DFT results

crystal & case & method & remark & overlayer-induced change in work function ΔW [eV] \\
\hline
bare Cu(111) & ordered monolayer of the phosphonic acid C12H27O3P (R-PO(OH)2 → RPO3* + H2, R = dodecyl), 4.55 molecules per nm², 1 per cell & BEEF-vdW on rev-vdW-DF2 geometries & this kind of calculation missed its lab check; such changes were mostly too negative & -0.93 \\